| Formula | Space group | Case | Theory | Remark | Result |
|---|---|---|---|---|---|
| Ba₃CoO₉Ta₂ | P3̄m1, No. 164 | - | r2SCAN+U | without LO-TO splitting | highest-frequency Γ mode without LO–TO splitting 813 cm^-1 |
| Al₃Cu₂PtZr₃ | P6̄2m, No. 189 | - | r²SCAN | - | bulk resistivity at room temperature 48.0 uOhm cm |
| AlB2-type B₂Nb | - | - | r²SCAN | - | relative increase in electrical resistivity with temperature at 300 K 0.44 % per K; ρ(77 K) 0.94 uOhm cm; 8 nm wire resistivity at 300 K along the best of three axes 17 uOhm cm; electronic mean free path λ at T = 300 K weighted by contribution to the current 6.7 nm; Drude lifetime τD at T = 300 K 6.6 fs; electron thermal conductivity ke at 300 K (WF law) 74 W/m·K |
| zinc-blende AsGa | F4̄3m, No. 216 | temperature: 300 K | r²SCAN | - | median mean free path of heat-carrying phonons 180 nm; thermal-conductivity-weighted median phonon group velocity 2.7 km/s; median lifetime of the phonons responsible for heat conduction 66 ps |
| Gd₂O₄Zn | C2/m, No. 12 | - | HSE | - | electronic contribution to the dielectric constant 3.69; index of refraction (n) 1.92; optical anisotropy Δn 0.050; optical reflectivity at photon energies below Eg 0.100; electronic polarizability αe 11.6 Å³ per formula unit |
| As₂BaCaMg | Cmc2₁, No. 36 | - | r2SCAN+rVV10 | - | atomic volume 27.9 Å³ per atom |
| Sc2TiO5 | Cmcm | at 300 K | r²SCAN | - | lattice thermal conductivity along the a axis 9.3 W/m·K; phonon thermal conductivity along b 8.1 W/m·K; κL along c 9.6 W/m·K |
| As₄HfNi₃PdZr₂ | Pm, No. 6 | - | HSE06+SOC | - | ratio of electrical conductivity to relaxation time at 300 K without doping 29 ×10¹⁸ per Ω m s; ratio of electrical conductivity to relaxation time at 600 K without doping 31 ×10¹⁸ per Ω m s; ratio of electrical conductivity to relaxation time at 900 K without doping 33 ×10¹⁸ per Ω m s |
| K₃O₈P₂Pr | P2₁/m, No. 11 | - | r²SCAN | - | average electronic contribution to the dielectric constant 2.73 |
| olivine AsFeLiO₄ | Pnma, No. 62 | - | r2SCAN+U | - | square root of the a-axis mean-square displacement of Li at 298 K 0.192 Å; root-mean-square displacement of lithium atoms along b at 298 K 0.138 Å; Li c-axis RMS displacement at 298 K 0.119 Å; square root of the a-axis mean-square displacement of Fe at 298 K 0.077 Å; root-mean-square displacement of iron atoms along b at 298 K 0.078 Å; Fe c-axis RMS displacement at 298 K 0.083 Å |
| Suzuki-type Br₈Li₆Mg | Fm3̄m, No. 225 | - | r²SCAN | - | first-neighbor distance r(Mg–Br) 2.67 Å; first-neighbor distance r(Li–Br) 2.74 Å |
| PdSbSe | P2₁3, No. 198 | - | r²SCAN | - | max. phonon frequency 194 cm^-1; arithmetic mean of the phonon frequencies 135 cm^-1; Debye temp. (from avg. phonon frequency) 259 K; maximum phonon gap 0 cm^-1; E_ZPE 25.1 meV atom⁻¹; isochoric specific heat capacity (298 K) 0.234 kJ/(kg K) |
| Cs₂O₃Zr | Cmcm, No. 63 | holes | r2SCAN+SOC | - | (PF/τ)_max (300 K) 16 ×10¹⁰ W/(m K² s); (PF/τ)_max (600 K) 22 ×10¹⁰ W/(m K² s); (PF/τ)_max (900 K) 23 ×10¹⁰ W/(m K² s) |
| tolovkite (IrSbS) | P213 | electrons | r2SCAN+SOC | - | S at carrier concentration 1e+18 cm⁻³ and T = 900 K -820 uV/K; S at carrier concentration 1e+19 cm⁻³ and T = 900 K -625 uV/K; S at carrier concentration 1e+20 cm⁻³ and T = 900 K -427 uV/K; S at carrier concentration 1e+21 cm⁻³ and T = 900 K -232 uV/K |
| orthorhombic AgCl₂Cs | - | - | r2SCAN and r2SCAN+rVV10 | - | static εr 7.4 |
| W2CoB2 | Immm | - | PBEsol+SOC | - | ωp 4.1 eV; Fermi-surface rms of the electron group velocity 0.35 ×10⁶ m/s; electron–phonon coupling-weighted log-average phonon energy ħω_log 29 meV; ħω̄_2 40 meV; λ⟨ω²⟩ 500 meV²; energy below which phonons contribute 50% of the EPC constant λ 25 meV |